Computed values

[ωB97M-V//ωB97X-D3(BJ)] dissociative attachment process e + ZrOBr → O⁻ + ZrBr in the gas phase (remark: not checked against measurements; unsure, as CCSD(T) disagrees; a ground state's spin is unsure): thermochemical threshold energy at 0 K = 6.31 eV